PET-OMat-S (machine-learned potential) run on LaIr3Pt2 (P6/mmm) finished: G_VRH = 83.03 GPa, Young's modulus (Voigt–Reuss–Hill average) = 218.7 GPa, elastic modulus C11 = 285.7 GPa, elastic modulus C12 = 150.9 GPa, elastic modulus C13 = 137.1 GPa, elastic modulus C33 = 384.6 GPa
SevenNet-0 (machine-learned potential) run on AlRbC2O6 (R-3, rhombohedral) finished: G_VRH = 27.59 GPa, Young's modulus (Voigt–Reuss–Hill average) = 68.94 GPa, elastic modulus C11 = 152.0 GPa, elastic modulus C12 = 23.29 GPa, elastic modulus C13 = 26.36 GPa, elastic modulus C33 = 38.78 GPa
PET-MAD-S 1.6 (machine-learned potential) run on SnCuPdHf (F-43m, cubic) finished: G_VRH = 33.30 GPa, Young's modulus (Voigt–Reuss–Hill average) = 92.28 GPa, elastic modulus C11 = 154.1 GPa, elastic modulus C12 = 124.5 GPa, elastic modulus C44 = 56.84 GPa, polycrystalline Poisson's ratio ν (Hill average) = 0.386
MACE-MPA-0 (machine-learned potential) run on ordered In0.5Ga0.5BiO4 (P-1, triclinic) finished: G_VRH = 55.52 GPa, Young's modulus (Voigt–Reuss–Hill average) = 144.5 GPa, polycrystalline Poisson's ratio ν (Hill average) = 0.301, longitudinal sound velocity vl (polycrystalline) = 5.082 km/s, polycrystalline transverse sound velocity = 2.710 km/s, Debye temperature from elastic wave velocities = 379.7 K
HSE06 run on NbCoPtSi2 (I-4m2) finished: G_VRH = 85.89 GPa, Young's modulus (Voigt–Reuss–Hill average) = 228.6 GPa, elastic modulus C11 = 313.6 GPa, elastic modulus C12 = 186.1 GPa, elastic modulus C13 = 155.3 GPa, elastic modulus C33 = 407.4 GPa
PET-OMAD-S (machine-learned potential) run on BaPdGeSi2 (I4mm) finished: G_VRH = 42.67 GPa, Young's modulus (Voigt–Reuss–Hill average) = 108.5 GPa, elastic modulus C11 = 124.1 GPa, elastic modulus C12 = 57.63 GPa, elastic modulus C13 = 56.53 GPa, elastic modulus C33 = 123.4 GPa
MACE-MPA-0 (machine-learned potential) run on Sn2HfSc3N2 (P3m1, trigonal) finished: G_VRH = 71.20 GPa, Young's modulus (Voigt–Reuss–Hill average) = 177.6 GPa, elastic modulus C11 = 217.3 GPa, elastic modulus C12 = 80.60 GPa, elastic modulus C13 = 66.73 GPa, elastic modulus C33 = 193.7 GPa
SevenNet-l3i5 (machine-learned potential) run on MgSb2O6 (C2/m, monoclinic) finished: G_VRH = 40.37 GPa, Young's modulus (Voigt–Reuss–Hill average) = 106.1 GPa, polycrystalline Poisson's ratio ν (Hill average) = 0.314, longitudinal sound velocity vl (polycrystalline) = 5.346 km/s, polycrystalline transverse sound velocity = 2.784 km/s, Debye temperature from elastic wave velocities = 395.6 K